Calculated properties

Q: What does GFN1-xTB (tight binding) give for ordered Hf0.25Ti0.75O2 [Cm] (-1.2% biaxial strain parallel to (010)) (remark: doubtful)?
A: The effective mass of electrons is 3.06 m_0.